Calculated properties

At the RPBE level, Mn-for-Al substitution at the CSL interface of NiAl(110) and 3C-SiC(111) (Si-terminated) (one solute atom per 1.16 nm², with SiC strained 1.4% and -0.6% to fit a 10:14 surface-cell match at 10.9° rotation) (remark: not checked against measurements; an idealized interface, with no sites tried inside the SiC) shows an E_seg at the most stable segregation site, relative to a substitutional site in bulk NiAl (negative if bound) of -0.17 eV. According to HSE06 hybrid DFT, an O vacancy with 2 Al substituting for 2 neighboring Hf near the a-HfO2/a-In2O3 interface (2.0 Å into the a-HfO2 from interface 1) (remark: one site in one model) has a net spin polarization N↑ − N↓ in charge state 0 of 0.00 Bohr magnetons. According to r2SCAN meta-GGA, He_i in Ta2N (P-31m) (a further low-energy site, He surrounded by 4 Ta and 3 N, offset 1.44 Å from the closest undisplaced Ta position) (remark: not checked against measurements) has a ΔE without ZPE vs. the lowest-energy r2SCAN site (He next to 3 Ta and 3 N) of 0.21 eV. At the r2SCAN molecular dynamics level, one impact of a neutral 15 eV Ar atom on rearranged form of amorphous Al2O3 with F (incident along the normal, aimed at a point 0.1 Å from the highest atom, which is F, on a line that passes 0.07 Å from F 1.3 Å above the top and 0.98 Å from Al at the top, slab at 0 K, depths below the host's highest atom, negative above it) (remark: the total energy wasn't well conserved; one trajectory, not a mean; a learned potential made the glass) shows an Ek(projectile) at t = 1.3 fs of 15.01 eV, an Ek(projectile) at t = 8.9 fs of 14.86 eV, an Ek(projectile) at t = 16.7 fs of 12.98 eV, an Ek(projectile) at t = 24 fs of 6.12 eV, an Ek(projectile) at t = 28 fs of 2.71 eV and an Ek(projectile) at t = 63.1 fs of 0.51 eV. According to r2SCAN+rVV10, the reaction Si-C + HCl → Si-Cl + H-C of one molecule with one Si-C bond in amorphous SiOCN with 11 at.% H (Si40O40N18C10H14 model) (bond length 2.03 Å, one bond selected for a low transition-state energy, attacked Si (CN: 1 O, 1 N, 2 C), leaving C (CN: 4 Si) at 99°, 115° and 116° to the Si–C bond) (remark: the glass is a bond-switching model) has a ZPE(pre-reaction complex) − ZPE(free molecule) − ZPE(empty glass) of 0.05 eV and a ΔE_ZPE for the reaction (starting from the free gas and the empty glass) of 0.17 eV. According to HSE06 ΔSCF on r2SCAN+rVV10 geometries, a surface Hf atom (bonded to 6 F, and to N of the adsorbate; 0.2 Å below the adsorbate-free surface's top heavy atom) beside intact adsorbed HfCp(NMe2)3 on fluorinated monoclinic HfO2(-111), with 18.3 F per nm² (coverage 0.76 per nm²) (remark: its lab check passed, but had no case like this; the surface is metastable, as it has a lower form; a bond of the surface opens; less sure, as electrons probably drifted into a level that the hole pulls down; less sure for a transition metal in a compound) has a Hf 4f7/2 CLS relative to the substrate component of 1.52 eV. According to PBEsol on HSE06 geometries, a nearest-neighbor N_O–Al_Si pair in zircon (ZrSiO4) (charge +3, spin 1/2, about C1 symmetry, nucleus: Zr with 8 O at 2.08 to 2.65 Å, 3.44 Å from the atom with the most spin) has an e²qQ/h (⁹¹Zr) of -41.2 MHz and a local spin population from Voronoi analysis of 0.020 electrons. According to r2SCAN ΔSCF on r2SCAN+rVV10 geometries, a C atom (in CH2In; bonded to 2 H and In) of the adsorbed product of the step O-InMe2* → O-In(CH2)* + CH4 (earlier: InMe3 binds at O-H and loses Me as CH4) on α-cristobalite SiO2(101) with 4.9 single silanols per nm² (coverage 0.61 per nm²) (remark: its lab check passed, but had no case like this; the product may have lower forms) has a C 1s BE (vs. E_vac of the adsorbate-free surface, one-point calibration to experiment) of 288.37 eV. According to r2SCAN+rVV10//rev-vdW-DF2, the CH3CH2CH2CH3* → CH3CH2CH2CH2* + H* step on a η2-CuAl(001) slab with Al/Cu termination, Miller indices referred to axes b < c < a (remark: the same calculation in rev-vdW-DF2 missed its lab check) has an activation energy from the adsorbed reactant of 1.44 eV and a transition-state energy relative to the gas-phase reactant of 1.04 eV. According to optB88-vdW//rev-vdW-DF2, RhCl(CO)2 on Rh(211) with 7.5 preadsorbed NH per nm² (simulation cell of 1.07 nm² in the surface plane) (remark: the same calculation in rev-vdW-DF2 missed its lab check on clean surfaces; the layer rearranges into a higher form than its reference, and a lower one may exist; an adsorbed state may be short-lived) has an energy of adsorption (negative = exothermic) of -3.10 eV. According to HSE06 hybrid DFT, carbon on the oxygen site with added hydrogen near the interface of a-SiO2 on a-InGaZnO4 (2.2 Å into the a-InGaZnO4 from interface 2) (remark: one site in one model; includes a wider rearrangement of the stack; an unsure charge correction; the passivant doesn't stay bonded at the defect; not checked against measurements) has an Eb(H) referenced to H interstitial 6.0 Å inside a-InGaZnO4, bound > 0, EF = EV of a-InGaZnO4 of -0.43 eV, an E_bind (> 0 if bound) relative to interstitial H 6.0 Å into amorphous InGaZnO4, EF at mid-gap (a-InGaZnO4) of -0.43 eV and a hydrogen binding energy with respect to interstitial H 6.0 Å into amorphous InGaZnO4 (positive = bound), Fermi level at the conduction-band minimum of amorphous InGaZnO4 of -0.43 eV. At the HSE06 (partly with r2SCAN force constants) + T-matrix and Boltzmann transport level, Gd_In in zincblende InAs (defect charge q = 0, n_def = 1 × 10^20 cm^-3, T = 300 K, RTA solution) (remark: the same calculation in r2SCAN missed its lab check) shows a phonon frequency at 50% thermal conductivity accumulation of 0.92 THz and a MFP below which phonons contribute 50% of the lattice thermal conductivity of 280 nm.